PBEsol ΔSCF on r²SCAN+rVV10 geometries run on Ru(0001) with one hcp-bound O atom per four top-layer Ru atoms (2×2 periodicity), C atom (bonded to H, 2 C and Pt; one of 2 alike) of intact adsorbed Pt(MeCp)Me3, surface coverage 0.99 nm⁻² (remark: not checked against measurements; partly dissociated, with a bond stretched by over 18%) finished: core-level C 1s binding-energy shift (relative to C bonded to H, 2 C and Pt in gaseous Pt(MeCp)Me3, 1.43, 1.43 and 2.33 Å from its heavy neighbours, after adding the adsorbate-free surface's work function) = -0.68 eV
rev-vdW-DF2 run on TiCpCl3 adsorbed on Al-terminated Al3Ti(110) (remark: this method missed its lab check) finished: adsorption energy (negative if bound) = -0.92 eV, formation energy (against Ti(s), CH4(g), HCl(g) and H2(g)) = 0.22 eV
ωB97M-V//ωB97X-D3(BJ) run on gas-phase dissociative electron attachment e⁻ + SiEtF2 → SiF2 + C2H5⁻ (remark: not checked against measurements) finished: thermochemical threshold energy at 0 K = 1.70 eV
ωB97M-V/SMD//B3LYP-D4 run on reaction in water of the H₂PO₄⁻ anion with the silicon nitride model compound SiF₃-N(SiH₃)₂ to break the Si–N bond, 1 M etchant plus 3 more explicit water molecules, associative channel, second alternative to the lowest channel identified (remark: this method missed its lab check; ωB97M-V's Si-N barriers are far below those from measured etch rates) finished: Gibbs energy barrier at 25 °C (largest rise from the reactants or any minimum reached first) = 50.5 kJ/mol
r2SCAN run on amorphous In-Ga-Zn oxide (In:Ga:Zn = 1:3:2), O atom (bonded to 1 In, 1 Ga and 1 Zn; 3.97 Å from the defect) at interstitial H (charge -1; as a hydroxyl; nearest metals Ga at 2.5 Å, Zn at 2.5 Å, Ga at 2.6 Å, In at 3.0 Å and Zn at 3.4 Å) (remark: not checked against measurements; a learned potential made the glass; metals trap two of the electrons, and in HSE06 such forms are almost never as stable as charge +1; without the cell's charged background, about 0.2 eV higher per unit of positive charge; with the core hole its sign may differ) finished: initial-state O 1s binding-energy shift (relative to its element's mean in the defect-free film) = -0.15 eV, initial-state O 1s binding-energy shift (relative to the same atom without the defect) = -0.04 eV
optB88-vdW on rev-vdW-DF2 geometries run on pristine Co(0001), ordered monolayer of the thiol C11H24S (R-SH → RS* + ½ H2, R = undecyl) (remark: this kind of calculation missed its lab check) finished: packing density with the lowest energy per molecule (out of 3.81, 4.76 and 5.44) = 5.44 molecules/nm²
r2SCAN run on AlN (aluminum nitride) (P6₃mc), ordered alloy with Zn substituting for 1 of 8 Al atoms, WZ structure, P3m1 Al₇ZnN₈ cell, charge state q = 0 finished: mean lattice constant a (of the host's cell) = 3.114 Å, mean lattice constant c (of the host's cell) = 5.051 Å, magnetic moment of Zn = 0.10 μB, volume change per Zn atom (from the pure host) = 3.5 Å³
r²SCAN+rVV10 run on perovskite (CaTiO₃)_8 containing 5 substitutional Hf at Ti positions, single SQS, zero stress, space group P1, pseudocubic axes with a ≤ b ≤ c (remark: not checked against measurements; the cell is polar, so this may be a frozen ferroelectric's response; includes local shifts around the defects) finished: ionic polarization from formal charges = 6.0 μC/cm²
ωB97X-D3(BJ) run on gaseous Hf(NMe2)(OH)2, name: (dimethylamido)dihydroxohafnium finished: Hf-N distance = 2.029 Å, Hf-O distance (center to ligand) = 1.940 Å, N-Hf-O angle = 115 degrees, O-Hf-O angle = 130 degrees
rev-vdW-DF2//r²SCAN+rVV10 run on OH-terminated amorphous SiO₂ (4.1 OH nm⁻²), bis(cyclopentadienyl)dimethylhafnium adsorbed on a full inhibitor layer of (dimethylamino)trimethylsilane (bound by SiMe3(NMe2) + H* → SiC3H9* + C2H7N; 2.8 per nm²), less one molecule per cell,, simulation cell cross-section 1.45 nm² (remark: not checked against measurements; one patch of a glass that a learned potential made; the slab has a lower form) finished: molecular adsorption energy (negative if bound) = -0.70 eV
r2SCAN run on Zn-Zr codoped zincblende GaN with 8.33% and 8.33% of the cations replaced, respectively, zero external stress, random alloy modelled by one Ga₄₀Zn₄Zr₄N₄₈ SQS (remark: not checked against measurements) finished: lattice constant a = 4.548 Å
LDA run on aluminum-doped HfO₂ in the polar Pca2_1 phase, Al on 6.25% of cation sites with compensating V_O on 1.56% of O sites, zero external stress, random alloy modelled by one Hf₃₀Al₂O₆₃ SQS (remark: not checked against measurements) finished: mean optical permittivity = 5.05
HISS run on c-silicon, S_{Si}-Cᵢ complex, total magnetic moment 1 μB for q = +1 and 0 μB for q = 0 (remark: the same atoms are lower as another defect; such barriers missed their lab check, and real ones can be far lower) finished: classical capture barrier from the configuration-coordinate curves (electron capture at charge +1) = 1.48 eV, Marcus capture barrier (electron capture at charge +1) = 1.46 eV, classical capture barrier from the configuration-coordinate curves (hole capture at charge 0) = 0.10 eV, Marcus capture barrier (hole capture at charge 0) = 0.08 eV
transition-state theory on r²SCAN-D4//PBE0-D3(BJ) run on gas-phase reaction GeEt4 + H2S → GeEt3(SH) + C2H6 (remark: not checked against measurements; the barrier from the reactants' complex may be much higher) finished: log10 of the rate per molecule in s⁻¹ under 100 Pa of the co-reactant (200 °C) = -16.8, log10 of the rate per molecule in s⁻¹ under 100 Pa of the co-reactant (300 °C) = -13.3, log10 of the rate per molecule in s⁻¹ under 100 Pa of the co-reactant (400 °C) = -10.9
HSE06-D3(BJ)//r²SCAN+rVV10 with a CCSD(T) cluster correction run on H-terminated 4H-SiC(0001̄), reaction SiCl2(g) + H* → SiHCl2* (insertion in a surface bond) at a surface C atom, periodic surface cell, 0.98 nm² (remark: not checked against measurements) finished: adsorption energy before reaction (negative if bound) = -0.43 eV, reaction energy (from the separated reactants to the product) = -2.19 eV
r²SCAN+rVV10 run on CH₄ adsorbed on fluorinated β-Ga₂O₃(010) with 2.9 terminal and 8.7 bridging F per nm², molecular adsorption, coverage 0.73 nm⁻² (remark: the surface is metastable, as it has a lower form) finished: shortest nonbonded distance from adsorbate H to surface Ga = 2.40 Å, largest change in C-H bond length on adsorption = 0.009 Å
transition-state theory on r²SCAN+rVV10 run on OH-terminated amorphous Al₂O₃ (7.2 OH nm⁻²), reaction O-[C3H9Si]* + MoO2Cl2 → O-MoOCl2(O[C3H9Si])* at a full inhibitor layer of (dimethylamino)trimethylsilane (bound by SiMe3(NMe2) + H* → SiC3H9* + C2H7N; 2.7 per nm²), 1.11 nm² supercell, gas pressure 10 Pa (remark: not checked against measurements; one patch of a glass that a learned potential made; the product can fall back, so it assumes a further step that takes 1 s; the slab has a lower form; with estimated vibrations) finished: log10 of the net rate per site in s⁻¹, ignoring competing reactions (250 °C) = -6.4, log10 of the net rate per site in s⁻¹, ignoring competing reactions (400 °C) = -5.3, log10 of the net rate per site in s⁻¹, ignoring competing reactions (550 °C) = -6.5
RPBE ΔSCF on r²SCAN+rVV10 geometries run on (110) surface of molybdenum with a 2×1 superstructure of oxygen in threefold hollows at half-monolayer coverage, O atom (bonded to S) of intact adsorbed MeSO3H, surface coverage 0.89 nm⁻² (remark: its lab check passed, but had no case like this; at best metastable, as a reacted form is lower) finished: core-level O 1s binding energy (from the Fermi level, calibrated to one measured line) = 532.22 eV
HSE06 on r²SCAN geometries run on GaN (gallium(III) nitride) (P6₃mc), hexagonal wurtzite, hydrostatic pressure held at 8 GPa, stretched along [0001], other stresses kept at their hydrostatic values, stress and strain zeroed after pressurization (remark: on a coarse k-mesh that may miss the band edges) finished: band gap (at r2SCAN's highest stress) = 1.54 eV
rev-vdW-DF2 run on SiH₂I₂ adsorbed on the clean C54 TiSi₂(001) surface, coverage 0.64 per nm², reacted: split into SiH2 (on Si and Ti) and 2 × I (on Ti), 2 I-Si bonds opened (remark: not checked against measurements; the thin slab distorts; the surface is metastable, as it has a lower form; other products may be lower) finished: reactive adsorption energy from the gas (negative if exothermic) = -3.78 eV
CCSD(T)//ωB97X-D3(BJ) run on Br⁺ fragment ion production via e⁻ + SnFBr₂ → SnFBr + Br⁺ + 2e⁻ in the gas phase (remark: not checked against measurements) finished: thermochemical threshold energy at 0 K = 12.88 eV
optB88-vdW//rev-vdW-DF2 run on surface reaction (CH₃)₂NNH₂_ads → N(CH₃)₂_ads + NH₂_ads over Rh(111) (remark: not checked against measurements) finished: reaction energy (each species adsorbed separately) = -1.04 eV
transition-state theory on optB88-vdW//r²SCAN+rVV10 run on bare W(110) surface, reaction HfCpCl3 → Hf(C5H5)Cl2* + Cl* (HfCpCl3 = trichloro(cyclopentadienyl)hafnium) at a full inhibitor layer of acetic acid (bound by AcOH → C2H3O2* + ½ H2; 7.4 per nm²), less one molecule per cell,, 1.48 nm² supercell, gas pressure 10 Pa (remark: not checked against measurements; a product has no bond to the surface, and might desorb; its electronic state is in doubt; the inhibitors move aside, over an unknown barrier; the product can fall back, so it assumes a further step that takes 1 s; with estimated vibrations) finished: log10 of the net rate per site in s⁻¹, ignoring competing reactions (150 °C) = -30.6, log10 of the net rate per site in s⁻¹, ignoring competing reactions (250 °C) = -27.6, log10 of the net rate per site in s⁻¹, ignoring competing reactions (350 °C) = -25.5
HSE06 run on famatinite-type Cu₃AsSe₄, r²SCAN geometry (remark: its Fermi surface is small, so slight doping could change this greatly) finished: ballistic conductance per area (across the (001) plane) = 0.0210 ×10¹⁵ S/m², ballistic conductance per area (across the (100) plane) = 0.0218 ×10¹⁵ S/m², ballistic conductance per area (across the (110) plane) = 0.0221 ×10¹⁵ S/m², ballistic conductance per area (across the (101) plane) = 0.0219 ×10¹⁵ S/m², ballistic conductance per area (across the (111) plane) = 0.0219 ×10¹⁵ S/m²